First-principles data

K2P2S6 [Immm] was studied in r2SCAN+rVV10, where its E_form equals -0.80 eV/atom.

Within r2SCAN+rVV10, rhombohedral Tb3Se2 [No. 166] is found to have an E_form of -1.65 eV/atom.

Within r2SCANh, monoclinic Sn11ZnBa4O16 [No. 6] is found to have an E_form of -1.82 eV/atom.

Within r2SCAN+rVV10, La2SbTe3 [P4/nmm] is found to have an E_form of -1.56 eV/atom.

Within r2SCAN, orthorhombic CuRh6Ti5 [No. 71] is found to have an E_form of -0.76 eV/atom.

Within r2SCAN, monoclinic SnCdCu2Te3Se [No. 8] is found to have an E_form of -0.31 eV/atom.

Within r2SCAN, Sm2SiO5 [P21/c] is found to have an E_form of -3.60 eV/atom.

Within r2SCAN+rVV10, AgCu2SbTe4 [I-42m] is found to have an E_form of -0.05 eV/atom.